W(110) (clean surface), surface W atom (bonded to 10 W, and to 2 O of the adsorbate; 0.1 Å above the adsorbate-free surface's top heavy atom) beside reacted O2 (split into 2 × O (on W)), adsorbed at an areal density of 0.88/nm² by r²SCAN on r²SCAN+rVV10 geometries (remark: other products may be lower) -> W Bader charge (ground state) 0.65 e, q_Bader(W) with the core hole (hole charge included) 0.11 e